## ordered Hf₀.₅Ti₀.₅Ge₀.₅Si₁.₅ (No. 5), (100) slab, 8.6 Å thick
SevenNet-l3i5 (machine-learned potential) results
surface energy: 1.49 J/m²

## 4H-ZnS
HSEsol results
calculated smallest direct gap: 3.153 eV
experiment: band gap 3.85 eV (4H)

## TaNbC2 (Pmm2)
PBE results
lattice constant a: 3.052 Å
lattice constant b: 2.877 Å
lattice constant c: 5.283 Å
density: 10.66 g/cm³
mean distance to the nearest neighbour: 2.270 Å
mean distance from C to its 6 nearest neighbours: 2.274 Å

## Bi2TaSbO8 (Immm)
r2SCAN results
hole mass (harmonic mean over directions): 1.514 m_e